Computed values

cubic ZnMg3BaTe5 (P213, No. 198) / r²SCAN+rVV10 / volume 33.7 Å³/atom
Ti2OsIr2Ge2 (F-43m), (110) surface / r²SCAN (remark: may be polar) / surface energy 2.07 J/m2
YbFe2Ge2 (I4/mmm) / r²SCAN / largest atomic moment 2.81 μB / magnetisation 0.77 T / size of the spin polarisation at Fermi level 46 % / lead of parallel spins over the best other order 9 meV per magnetic atom
monoclinic TaZrMgLiN4 (C2, No. 5) / r²SCAN / binding energy of a hydrogen-like donor 5.5 meV / orbital radius of a hydrogen-like donor 29.2 Å / static permittivity that screens a point charge 43.3
CsZr21Bi14N14 (R-3) / r²SCAN / share of the equilibrium shape on its main form of face 81 % / elongation of the equilibrium shape 1
trigonal HfPdS2 (P3m1, No. 156) / r²SCAN / volume 19.2 Å³/atom
BaZn2O3 (Cmc21) / HSE06 / calculated band gap 3.59 eV
tetragonal GaNaSe2 (I-42d, No. 122) / r²SCAN+rVV10 / binding energy of a hydrogen-like donor 48.77 meV / orbital radius of a hydrogen-like donor 17.2 Å / static permittivity that screens a point charge 8.6
spinel LiTi2O4 (Fd-3m), (100) surface / r²SCAN (remark: on (100), S next to Li and Ti, H to O) / energy of H2S's fragments side by side in r2SCAN -1.11 eV
monoclinic Ta2SbSe2 (P21/m, No. 11), (100) surface / r²SCAN / adsorption energy of whole H2 in r2SCAN -0.34 eV
monoclinic LiSb3O8 (P21/c, No. 14) / r²SCAN / formation energy -1.66 eV/atom
rhombohedral CaSn2RuS6O24 (R3, No. 146) / r²SCANh / magnetic moment 0.00 μB/atom